First-principles data

Compound & System & Theory & Remark & Result \\
\hline
unpassivated clean AlAs(110) surface & neutral In atom on Al's site, lateral cell area of 1.36 nm² & HSE06-D3(BJ)//r²SCAN+rVV10 & r2SCAN+rVV10 missed its lab check & segregation energy from the 6th layer to the outermost layer, negative when segregation is favoured -0.35 eV; segregation energy from the 6th to the 2nd atomic layer, negative if favorable -0.02 eV; segregation energy from the sixth atomic layer to the third atomic layer, negative if favourable -0.03 eV; fourth-layer segregation energy, referenced to the sixth layer, negative if favourable 0.00 eV \\
Ge(110) surface with Cl termination & neutral N atom on Ge's site, lateral cell area of 1.36 nm² & r²SCAN+rVV10 & this method missed its lab check; includes a rearrangement of the surface; includes the strain of a crowded layer; other bonds change too; the dopant has lost some of that site's bonds & segregation energy from the 6th layer to the outermost layer, negative when segregation is favoured -0.77 eV \\